{"compound": "FeMgCs2H6", "space_group": "#164", "method": "HSE", "volume [Å³/atom]": 16}
{"compound": "AcCuTeO6", "space_group": "P312", "method": "GGA-PBEsol", "volume [Å³/atom]": 14}
{"compound": "Zn4Au2Sc3", "space_group": "#12", "method": "GGA-PBEsol", "volume [Å³/atom]": 17}
{"compound": "TaTi3C2N2", "space_group": "#166", "method": "r²SCAN", "volume [Å³/atom]": 10}